Calculated properties

- orthorhombic Si3Sn (Pmn21), [010]–[100] shear strain: +5.4%: HSE06 calculated minimum direct band gap 0.740 eV
- rhombohedral Cd2MgS5Zn2 (R3m): HSE06+D3(BJ)-ATM calculated minimum direct band gap 2.602 eV
- ZnInAlO4 (Imma), +1.12% shear strain between [100] and [001]: r2SCAN calculated minimum direct band gap 2.773 eV
- TiSiO4 (Cmmm): PBE calculated minimum direct band gap 1.154 eV